Calculated properties

formula & system & theory & remark & result \\
\hline
the reaction MoOCl4* → MoOCl3* + Cl* on Mo(110) precovered with 5.3 Cl per nm² & 1.12 nm² cell & rev-vdW-DF2 & the layer rearranges into a higher form than its reference, and a lower one may exist & Mo-Cl distance in the transition state (breaking bond) 3.14 Å; magnitude of the transition state's imaginary frequency (rigid slab) 46 cm-1; net Bader charge on the adsorbate in the transition state -2.15 e; zero-point correction to the forward barrier -0.01 eV \\
otherwise H-covered Ge(001)-2×1 & band of the symmetric Si-H stretch of SiH3 bonded to Ge (2 modes per cell) at the reacting site after the step Si2H6(g) → SiH3* + SiH3* (at the two atoms of one dimer (bare Ge and bare Ge)), 2.6 nm² cell & PBEsol & not checked against measurements; the product may have lower forms & infrared intensity (per cell, field normal to the surface) 33 km/mol \\
wurtzite AlN with Li on 4.17% of the cation sites and V on 4.17% of the cation sites & stress-free, one quasi-random Al44Li2V2N48 cell, single domain & LDA & the same calculation in r2SCAN+rVV10 missed its lab check & piezoelectric constant d33 7.6 pm/V; piezoelectric constant d31 -3.0 pm/V; piezoelectric constant d15 -2.9 pm/V; piezoelectric constant d33,f of a clamped film (along c) 5.53 pm/V \\
gas-phase reaction TaF5 + SiH4 → TaHF4 + SiH3F & - & transition-state theory on ωB97M-V//PBE0-D3(BJ) & not checked against measurements & log10 of the rate per molecule in s⁻¹ under 100 Pa of the co-reactant (200 °C) -4.7; log10 of the rate per molecule in s⁻¹ under 100 Pa of the co-reactant (300 °C) -3.3; log10 of the rate per molecule in s⁻¹ under 100 Pa of the co-reactant (400 °C) -2.4 \\
In-Zn-O in the amorphous phase (In:Zn at. ratio 1:5) & Zn atom (neighbours O at 1.95, 1.96 and 2.00 Å; nearest metal Zn at 2.69 Å; 1.85 Å from the defect) at an O vacancy (charge +1; the missing O was bonded to 4 Zn; nearest metals Zn at 1.8 Å, Zn at 1.9 Å, Zn at 2.0 Å, Zn at 2.5 Å and Zn at 3.2 Å) & HSE06 on r²SCAN geometries & not checked against measurements; a learned potential made the glass; the isotropic part lacks core polarization; this form is never the stable one in HSE06 & isotropic ⁶⁷Zn hyperfine coupling 123 MHz; principal ⁶⁷Zn hyperfine value (smallest in size) 115 MHz; principal ⁶⁷Zn hyperfine value (middle in size) 117 MHz; principal ⁶⁷Zn hyperfine value (largest in size) 139 MHz \\
Y-doped wurtzite AlN (16.7% of cations replaced), dopants in full columns along [0001] & relaxed lattice, Al₄₀Y₈N₄₈ simulation cell & PBEsol & not checked against measurements & lattice constant a 3.231 Å; lattice constant c 5.059 Å \\
InGaZnO₄ (amorphous, quench rate = 3 K/ps) & Zn atom (bonded to 4 O; 3.79 Å from the defect) at an O vacancy (charge +2; the missing O was bonded to 1 In and 2 Ga; nearest metals Ga at 2.2 Å, In at 2.5 Å, Ga at 2.7 Å, Ga at 3.2 Å and In at 3.7 Å) & r²SCAN & not checked against measurements; a learned potential made the glass; includes a lasting rearrangement of the glass; without the cell's charged background, about 0.2 eV higher per unit of positive charge; with the core hole its sign may differ & initial-state Zn 1s binding-energy shift (relative to its element's mean in the defect-free film) -0.45 eV; initial-state Zn 1s binding-energy shift (relative to the same atom without the defect) -0.21 eV \\
trisilylamine adsorbed on fluorinated β-Ga2O3(010), with 2.9 terminal F and 8.7 bridging F per nm² & molecular adsorption, coverage 0.73 nm⁻² & r²SCAN+rVV10 & the surface is metastable, as it has a lower form; at best metastable, as a reacted form is lower in r2SCAN+rVV10 & shortest bond from adsorbate H to surface Ga 1.78 Å; largest change in Si-H bond length on adsorption 0.061 Å; largest change in Si-N bond length on adsorption 0.027 Å \\